Computed values

According to r²SCAN+rVV10, Ta2MnCo3 (space group P63/mmc) has a modulus of rigidity of 94 GPa and a Young's modulus of 240 GPa.
According to DFT-r2SCAN, orthorhombic Ba3P4 (space group Fdd2) has a modulus of rigidity of 21 GPa and a Young's modulus of 53 GPa.
According to r²SCAN+rVV10, trigonal Tl2PoTe3 (space group P-3m1) has a modulus of rigidity of 15 GPa and a Young's modulus of 38 GPa.
According to DFT-r2SCAN, rhombohedral Hf2Mn3Co (space group R-3m) has a modulus of rigidity of 87 GPa and a Young's modulus of 211 GPa.